At the PW91 level, ordered Cd0.75Zn0.25Se (No. 156) shows an atomic volume of 28.0 Å³/atom.